{"compound": "monoclinic NbWS4", "space_group": "Cm", "system": "2D sheet, N = 2 layers", "method": "PBE+D3(BJ)", "electron work function [eV]": 5.9}
{"compound": "monoclinic InGaScAlO6", "space_group": "Cm", "method": "LDA", "remark": "doubtful: it includes the strain energy of another functional's geometry", "ΔH_f [eV atom⁻¹]": -2.8}
{"compound": "orthorhombic Hf3ZrO8", "space_group": "Amm2", "method": "PBE", "theoretical maximum bandgap in the neighbourhood of the Fermi energy [eV]": 4.525, "theoretical gap between the highest occupied and lowest unoccupied levels [eV]": 4.525}
{"compound": "monoclinic As4S2Se2BrCl3", "space_group": "Pm", "method": "HSE06@PBE", "theoretical band-gap energy [eV]": 1.9}
{"compound": "monoclinic Hf2NbZr2N5", "space_group": "C2/m", "method": "LDA", "DOS near E_F (about ±0.4 eV) [states/eV per atom]": 0.325}
{"compound": "trigonal NiPtSi", "space_group": "P31m", "method": "PBEsol", "lattice parameter along the a axis [Å]": 6.439, "c [Å]": 3.232}
{"compound": "InAl2GaO6", "space_group": "R3", "method": "SevenNet-l3i5 (machine-learned potential)", "θ_D^el [K]": 628.7}
{"compound": "rhombohedral Ti2Mo2C3", "space_group": "R3m", "system": "neutral C monovacancy (V_C) (site 2 of 3), 28 atoms/cell", "method": "LAK", "DOS near E_F (about ±0.4 eV) [states/eV per atom]": 0.499}
{"compound": "cubic FeGa", "space_group": "Pm-3m", "system": "(110) surface plane, thickness t = 10.2 Å", "method": "LDA", "remark": "doubtful", "theoretical band-gap energy [eV]": 0.0}
{"compound": "orthorhombic ScAlPAs", "space_group": "Pmn2_1", "system": "(100) surface plane, thickness t = 8.2 Å", "method": "r²SCAN", "remark": "doubtful: it includes the strain energy of another functional's geometry", "E_surf [J m⁻²]": 0.5}
{"compound": "gamma-TiCu", "space_group": "P4/nmm", "method": "r²SCAN", "DOS near E_F (about ±0.2 eV) [states/eV per atom]": 0.582, "average band velocity magnitude at E_F [10⁵ m/s]": 3.924}
{"compound": "D011 nickel trialuminide", "system": "(010) surface plane, thickness t = 11.1 Å", "method": "PBE", "mean distance to the closest neighbouring atom [Å]": 2.416, "geometric slab thickness excluding atomic radii [Å]": 9.899, "shortest interatomic distance d_min [Å]": 2.361}
{"compound": "orthorhombic Zn3SeTe2", "space_group": "Imm2", "system": "(100) surface plane, thickness t = 6.3 Å", "method": "HSE06@PBE", "theoretical band-gap energy [eV]": 2.5}
{"compound": "CaAgNiP2", "space_group": "I-4m2", "system": "(100) surface, 6.1 Å film", "method": "PBEsol", "theoretical band-gap energy [eV]": 0.0}
{"compound": "Pb3GeSSeTe2", "space_group": "Pmm2", "method": "SevenNet-l3i5 (machine-learned potential)", "ΔH_f [eV atom⁻¹]": -0.4}
{"compound": "tetragonal NaMgAs", "space_group": "P4/nmm", "system": "substitutional Se impurity at the As site (Se_As), substituted fraction x = 1/8", "method": "PET-OMAD-S (machine-learned potential)", "substitution energy [eV]": -0.8}
{"compound": "cubic strontium titanium trioxide", "method": "PBEsol", "lattice parameter along the a axis [Å]": 3.896, "experiment": "a = 3.91 Å (cubic perovskite)"}
{"compound": "rhombohedral MgCd3Te4", "space_group": "R3m", "method": "PET-OMat-S (machine-learned potential)", "ΔH_f [eV atom⁻¹]": -0.6}
{"compound": "monoclinic Ge3Si3N8", "space_group": "C2", "system": "substitutional Al impurity at the Si site (Al_Si) (site 1 of 2), substituted fraction x = 1/6", "method": "r²SCAN", "total spin moment m_s of the cell [Bohr magnetons]": 1, "maximum site-projected spin moment [Bohr magnetons]": 0.087}
{"compound": "rhombohedral Ga2PAs", "space_group": "R3m", "system": "(11-20) surface plane, thickness t = 9.7 Å", "method": "LDA", "mean distance to the closest neighbouring atom [Å]": 2.351, "geometric slab thickness excluding atomic radii [Å]": 8.422, "shortest interatomic distance d_min [Å]": 2.293}
{"compound": "tetragonal BaCo2As2", "space_group": "I4/mmm", "method": "WC", "DOS near E_F (about ±0.2 eV) [states/eV per atom]": 0.871, "DOS spin polarization near E_F [%]": 26.71, "maximum site-projected spin moment [Bohr magnetons]": 0.335}
{"compound": "rhombohedral Al2AsSb", "space_group": "R3m", "method": "MACE-MPA-0 (machine-learned potential)", "ΔH_f [eV atom⁻¹]": -0.3}
{"compound": "rhombohedral ScInO3", "space_group": "R3c", "method": "HSE03", "theoretical band-gap energy [eV]": 4.2}
{"compound": "rhombohedral Ti2CN", "space_group": "R-3m", "system": "(11-20) surface plane, thickness t = 6.0 Å", "method": "r2SCAN+D3(BJ)-ATM", "remark": "doubtful", "DOS near E_F (about ±0.2 eV) [states/eV per atom]": 0.517}
{"compound": "Be3Zn3S4Se2", "space_group": "Cm", "system": "(010) surface, 16.8 Å film", "method": "PBE", "mean distance to the closest neighbouring atom [Å]": 2.169, "geometric slab thickness excluding atomic radii [Å]": 15.31, "shortest interatomic distance d_min [Å]": 2.026}
{"compound": "cubic W3Au5", "space_group": "Im-3m", "method": "LDA", "ΔH_f [eV atom⁻¹]": 0.7}
{"compound": "tetragonal In2GaAs3", "space_group": "I-4m2", "system": "(100) surface plane, thickness t = 6.2 Å", "method": "PBEsol+D3", "theoretical band-gap energy [eV]": 0.2}
{"compound": "Cu2SnBi", "space_group": "P-6m2", "system": "(11-20) surface, 4.2 Å film", "method": "optB88-vdW", "electron work function [eV]": 4.4}
{"compound": "cubic AuIn2", "space_group": "Fm-3m", "system": "(111) surface plane, thickness t = 15.1 Å", "method": "PBEsol", "E_surf [J m⁻²]": 0.7}
{"compound": "δ-hafnium(III) nitride", "system": "(001) surface plane, thickness t = 9.1 Å", "method": "PBE", "E_surf [J m⁻²]": 1.5}
{"compound": "cuprite-type disilver oxide", "space_group": "Pn-3m", "system": "(111) surface plane, thickness t = 10.7 Å", "method": "vdW-DF-C09", "ionization energy [eV]": 5.0}
{"compound": "barium monoferrite (BaFe2S4)", "system": "neutral native Fe interstitial (Fe_i), 28-atom cell, chemical potentials of the pure elements", "method": "PBE", "ΔE_f [eV]": 0.9}